Computed values

When MgNb2O6 (magnesium niobium oxide) (Pbcn) is calculated with DFT-r2SCAN, the energy above the convex hull is 0.0 meV atom⁻¹, the E_coh per atom is 6.51 eV per atom and the D_calc is 4.98 g/cm3. Experiment gives it a density of 4.99 g/cm³ (magnocolumbite).